Computed values

Q: What does transition-state theory on RPBE//r²SCAN+rVV10 give for the reaction GeH2(g) → GeH2* (addition to dangling bonds; the Ge atom bridges the two sites) at neighbouring atoms of two dimers in one row (bare Si and bare Si) on 2×1-reconstructed clean Si(001) (2.36 nm² cell) (remark: r2SCAN+rVV10 missed its lab check on barriers; a barrierless path may exist; a lower path may exist; a state with two lone dangling bonds may have a lower, spin-polarized form)?
A: The log10 of the rate constant in s⁻¹ from the adsorbed state at 400 °C is 6.5, the log10 of the rate constant in s⁻¹ from the adsorbed state at 600 °C is 7.9, the log10 of the rate constant in s⁻¹ from the adsorbed state at 800 °C is 8.8 and the log10 of the rate constant in s⁻¹ from the adsorbed state at 1000 °C is 9.5.

Task: estimate the transition-state theory on r²SCAN+rVV10 result for the reaction GeH2* → GeH* + H* (decomposition of an adsorbed fragment; the group's H moves to a surface Si atom that is two bonds from its site) bridging the two atoms of one dimer (Si and Si) on otherwise clean 2×1 surface of fully strained Si0.5Ge0.5(001) on Si, in-plane strain −2.0% (2.36 nm² cell) (remark: this method missed its lab check on barriers; one random arrangement of the alloy).
Answer: log10[k(400 °C)/s⁻¹] 7.3, log10[k(600 °C)/s⁻¹] 8.7, log10[k(800 °C)/s⁻¹] 9.5 and log10[k(1000 °C)/s⁻¹] 10.1

Q: What does transition-state theory on ωB97M-V//r²SCAN+rVV10 with a CCSD(T) cluster correction give for the reaction O-H* + GaEt3 → O-GaEt2* + C2H6 (first ligand exchange) on α-cristobalite SiO2(101) with single silanols (one OH per surface Si) at 4.9 per nm² (1.63 nm² cell) (remark: r2SCAN+rVV10 missed its lab check on barriers)?
A: The log10 of the rate constant in s⁻¹ from the adsorbed state at 100 °C is 2.0, the log10 of the rate constant in s⁻¹ from the adsorbed state at 200 °C is 4.3, the log10 of the rate constant in s⁻¹ from the adsorbed state at 300 °C is 5.8 and the log10 of the rate constant in s⁻¹ from the adsorbed state at 400 °C is 6.9.